Q: What does HSE06-D3(BJ)//r2SCAN+rVV10 give for the reaction O-Ni(C5H5)* + HCOOH → O-Ni(O2CH)* + CpH (co-reactant's ligand exchange; following O-H* + NiCp2 → O-Ni(C5H5)* + CpH; the grafted Ni is bonded to one O of the surface) on hydroxylated (101) surface of α-cristobalite SiO2, 4.9 OH nm⁻², all single silanols (lateral cell area of 1.63 nm²) (remark: r2SCAN+rVV10 missed its lab check on barriers; a barrierless path may exist; a higher saddle may lie on the way; a spin crossing wasn't calculated)?
A: The E_a from the adsorbed state is 1.29 eV, the transition-state energy relative to the separated reactants is 0.46 eV and the energy barrier of the reverse surface reaction, from adsorbed products is 0.58 eV.

Task: estimate the RPBE//r2SCAN+rVV10 result for the reaction GeH3SiH3(g) → GeH2SiH3* + H* (dissociative adsorption) at the two atoms of one dimer (bare Si and bare Si) on otherwise Cl-passivated Si(001)-(2 × 1) surface (lateral cell size 2.36 nm²) (remark: r2SCAN+rVV10 missed its lab check on barriers).
Answer: activation energy E_a measured from the adsorbed state 0.33 eV, transition-state energy relative to the separated reactants 0.25 eV and activation barrier for the reverse reaction 1.91 eV

Q: What does HSE06-D3(BJ)//r2SCAN+rVV10 give for the etch step (*Ge)GeH2Cl + HCl(g) → *GeH + GeH2Cl2(g) (HCl breaking the last Ge-Ge back bond) on Ge(111) with a single hydrogen atom chemisorbed on each first-layer germanium atom (1.25 nm² slab model) (remark: r2SCAN+rVV10 missed its lab check on barriers)?
A: The E_a (from the adsorbed state) is 1.83 eV, the transition-state energy relative to the separated reactants is 1.56 eV and the backward activation energy E_a,b (adsorbed products as reference) is 1.74 eV.

Task: estimate the HSE06-D3(BJ)//r2SCAN+rVV10 result for the reaction O-H* + TaCl5 → O-TaCl4* + HCl (first ligand exchange) on amorphous HfO2 with 6.7 OH per nm² (1.19 nm² cell) (remark: r2SCAN+rVV10 missed its lab check on barriers; a higher saddle may lie on the way; one patch of a glass that a learned potential made; the saddle covers only a later part of the step; the saddle may be that of another motion).
Answer: reaction barrier, largest energy increase from a minimum to a saddle 0.61 eV, transition-state energy relative to the separated reactants -2.10 eV and energetic span of the reaction path, desorption included (largest rise from any state to a later one) 0.61 eV

Task: estimate the rev-vdW-DF2//r2SCAN+rVV10 result for the etch step (*N)SiF3 + HF(g) → *NH + SiF4(g) (HF breaking the last Si-N back bond; once the site has reacted with 2 HF; the site also has a dative bond to *NH2) on amorphous Si3N4 slab bearing 4.3 NH2 and 4.3 NH per square nanometer of surface (reacting Si initially bonded to three F (1.61, 1.61, 1.63 Å) and two N (1.73, 2.15 Å), breaking the 1.73 Å bond, cell area 1.16 nm²) (remark: r2SCAN+rVV10 missed its lab check on barriers; a barrierless path may exist; its edge-sharing tetrahedra may be unusually reactive; one patch of a glass that a learned potential made; one site of one small amorphous model; the saddle covers only part of the step; the surface is metastable, as it has a lower form).
Answer: E_a (from the adsorbed state) 1.34 eV, transition-state energy relative to the separated reactants 0.49 eV and back-reaction barrier from an intermediate 1.66 eV